{"compound": "V2CrCo", "space_group": "P4/mmm", "system": "neutral Cr vacancy, 32-atom cell, from the pure elements", "method": "DFT-r2SCAN", "remark": "doubtful", "E_form [eV]": 2.21}
{"compound": "Rb2CaZn2Se4", "space_group": "C2/m", "system": "(010) surface, 8.2 Å film", "method": "DFT-PBEsol", "electron affinity χ [eV]": 2.85}
{"compound": "Ca₂Bi₂O₇", "space_group": "Imma, No. 74", "method": "SOGGA11", "enthalpy of formation [eV/atom]": -1.38}
{"compound": "Sr3RhC3P2N", "space_group": "Pm", "method": "CAM-B3LYP", "volume [Å3/atom]": 22.2}